DFT results

La5InS8 in I-4 (at T = 600 K) was studied in r2SCAN, where its κph ∥ a equals 0.70 W m⁻¹ K⁻¹, its lattice thermal conductivity along [010] equals 0.70 W m⁻¹ K⁻¹ and its phonon thermal conductivity parallel to c equals 0.72 W m⁻¹ K⁻¹.